Task: estimate the MACE-MPA-0 (machine-learned potential) result for LuThAl<sub>6</sub> in P-6m2.
Answer: polycrystalline transverse sound velocity 2.466 km s⁻¹ and Debye characteristic temperature from elastic data 301.5 K

Task: estimate the PET-OMat-S (machine-learned potential) result for Ni<sub>2</sub>SiGe in Pmc2<sub>1</sub>.
Answer: polycrystalline transverse sound velocity 2.845 km s⁻¹ and Debye characteristic temperature from elastic data 405.0 K

Task: estimate the r2SCAN result for HfZr3N4 in Pm-3m.
Answer: polycrystalline transverse sound velocity 4.288 km s⁻¹ and Debye characteristic temperature from elastic data 620.5 K

Q: What does MACE-MPA-0 (machine-learned potential) give for ScGa<sub>3</sub>O<sub>6</sub> in R3?
A: The polycrystalline transverse sound velocity is 3.669 km s⁻¹ and the Debye characteristic temperature from elastic data is 558.9 K.

Q: What does MACE-MPA-0 (machine-learned potential) give for LuBiV<sub>2</sub>O<sub>8</sub> in I-4?
A: The polycrystalline transverse sound velocity is 2.769 km s⁻¹ and the Debye characteristic temperature from elastic data is 399.0 K.

Task: estimate the Stillinger-Weber (force field) result for Hg<sub>2</sub>ZnTe<sub>2</sub>S in Cm.
Answer: polycrystalline transverse sound velocity 1.587 km s⁻¹ and Debye characteristic temperature from elastic data 173.5 K

Task: estimate the LDA result for Li<sub>4</sub>Br<sub>3</sub>Cl in Pm-3m.
Answer: polycrystalline transverse sound velocity 2.553 km s⁻¹ and Debye characteristic temperature from elastic data 321.1 K

Task: estimate the SevenNet-0+D3(BJ) (machine-learned potential) result for Li<sub>4</sub>Si<sub>3</sub>GeO<sub>10</sub> in P1.
Answer: polycrystalline transverse sound velocity 3.896 km s⁻¹ and Debye characteristic temperature from elastic data 568.6 K

Task: estimate the PET-OMat-S+D3(BJ) (machine-learned potential) result for Hg4TeSe3 in P-43m.
Answer: polycrystalline transverse sound velocity 1.317 km s⁻¹ and Debye characteristic temperature from elastic data 140.6 K

Task: estimate the MACE-MPA-0 (machine-learned potential) result for Li<sub>4</sub>Mg<sub>4</sub>AsP<sub>3</sub> in P-43m.
Answer: polycrystalline transverse sound velocity 4.149 km s⁻¹ and Debye characteristic temperature from elastic data 518.4 K

Q: What does EAM (force field) give for FePtNi<sub>6</sub> in Fm-3m?
A: The polycrystalline transverse sound velocity is 2.544 km s⁻¹ and the Debye characteristic temperature from elastic data is 381.2 K.

Q: What does PBE give for BaSr in Pm-3m?
A: The polycrystalline transverse sound velocity is 1.313 km s⁻¹ and the Debye characteristic temperature from elastic data is 111.8 K.

Task: estimate the rigid-ion Morse (force field) result for SnGeSi<sub>4</sub>O<sub>12</sub> in C2.
Answer: polycrystalline transverse sound velocity 2.704 km s⁻¹ and Debye characteristic temperature from elastic data 366.0 K

Q: What does MACE-MPA-0 (machine-learned potential) give for RuOs<sub>3</sub>GeSn<sub>3</sub> in P1?
A: The polycrystalline transverse sound velocity is 2.350 km s⁻¹ and the Debye characteristic temperature from elastic data is 305.7 K.

Task: estimate the MACE-MPA-0 (machine-learned potential) result for Tl3VSe3S in R3m.
Answer: polycrystalline transverse sound velocity 1.177 km s⁻¹ and Debye characteristic temperature from elastic data 127.8 K

Q: What does PET-OMat-S (machine-learned potential) give for Ta<sub>4</sub>Nb<sub>2</sub>CN<sub>2</sub> in C2?
A: The polycrystalline transverse sound velocity is 2.889 km s⁻¹ and the Debye characteristic temperature from elastic data is 401.9 K.

Task: estimate the PET-MAD-S 1.6+D3(BJ) (machine-learned potential) result for Cd<sub>8</sub>TeSe<sub>7</sub> in P3m1.
Answer: polycrystalline transverse sound velocity 1.565 km s⁻¹ and Debye characteristic temperature from elastic data 170.8 K

Task: estimate the PET-MAD-S 1.6 (machine-learned potential) result for AgMg<sub>2</sub>GaSe<sub>2</sub>S<sub>2</sub> in Pmn2<sub>1</sub>.
Answer: polycrystalline transverse sound velocity 2.175 km s⁻¹ and Debye characteristic temperature from elastic data 252.9 K

Q: What does MACE-MPA-0 (machine-learned potential) give for Ge<sub>2</sub>Si<sub>2</sub>N<sub>4</sub>SO in Cm?
A: The polycrystalline transverse sound velocity is 4.486 km s⁻¹ and the Debye characteristic temperature from elastic data is 621.1 K.

Task: estimate the PET-OMat-S (machine-learned potential) result for Sr2Ca2SnGe in Pmn21.
Answer: polycrystalline transverse sound velocity 2.259 km s⁻¹ and Debye characteristic temperature from elastic data 231.9 K

Q: What does MACE-MPA-0 (machine-learned potential) give for HfZrSiGeO<sub>8</sub> in Pm?
A: The polycrystalline transverse sound velocity is 3.001 km s⁻¹ and the Debye characteristic temperature from elastic data is 444.0 K.

Task: estimate the MACE-MPA-0 (machine-learned potential) result for Na<sub>4</sub>O<sub>12</sub>IBr<sub>3</sub> in R3.
Answer: polycrystalline transverse sound velocity 2.083 km s⁻¹ and Debye characteristic temperature from elastic data 271.5 K

Q: What does GFN1-xTB (tight binding) give for InGa4AsP4 in I-4?
A: The polycrystalline transverse sound velocity is 2.894 km s⁻¹ and the Debye characteristic temperature from elastic data is 337.1 K.

Q: What does PBE give for Cs<sub>3</sub>KCl<sub>4</sub> in Pm-3m?
A: The polycrystalline transverse sound velocity is 1.516 km s⁻¹ and the Debye characteristic temperature from elastic data is 144.9 K.

Task: estimate the PBEsol result for Zn<sub>3</sub>CdO<sub>4</sub> in Pm-3m.
Answer: polycrystalline transverse sound velocity 2.864 km s⁻¹ and Debye characteristic temperature from elastic data 435.3 K

Q: What does PBEsol give for In<sub>4</sub>Sb<sub>3</sub>P in P-43m (remark: doubtful)?
A: The polycrystalline transverse sound velocity is 1.675 km s⁻¹ and the Debye characteristic temperature from elastic data is 176.4 K.

Task: estimate the MACE-MPA-0 (machine-learned potential) result for Sn<sub>2</sub>SiGeS<sub>4</sub>Se<sub>4</sub> in C2.
Answer: polycrystalline transverse sound velocity 1.661 km s⁻¹ and Debye characteristic temperature from elastic data 179.2 K

Q: What does SevenNet-0 (machine-learned potential) give for SnGeSi2O8 in P1?
A: The polycrystalline transverse sound velocity is 2.798 km s⁻¹ and the Debye characteristic temperature from elastic data is 354.6 K.

Task: estimate the Stillinger-Weber (force field) result for Zn<sub>2</sub>Cd<sub>3</sub>SSe<sub>2</sub>Te<sub>2</sub> in Cm.
Answer: polycrystalline transverse sound velocity 2.189 km s⁻¹ and Debye characteristic temperature from elastic data 242.0 K

Q: What does MACE-MPA-0 (machine-learned potential) give for KRbHg<sub>7</sub> in P3m1?
A: The polycrystalline transverse sound velocity is 0.618 km s⁻¹ and the Debye characteristic temperature from elastic data is 64.29 K.

Q: What does EAM (force field) give for Fe<sub>4</sub>Pt<sub>4</sub>Ni<sub>3</sub>Pd in P1?
A: The polycrystalline transverse sound velocity is 1.856 km s⁻¹ and the Debye characteristic temperature from elastic data is 269.3 K.

Task: estimate the MACE-MPA-0 (machine-learned potential) result for Sc4CN3 in Pm-3m.
Answer: polycrystalline transverse sound velocity 5.685 km s⁻¹ and Debye characteristic temperature from elastic data 815.9 K